PET-OMat-S+D3(BJ) (machine-learned potential) run on ClOSc, Te on the Cl site in a sheet, 1 out of 8 finished: energy of substitution = 3.72 eV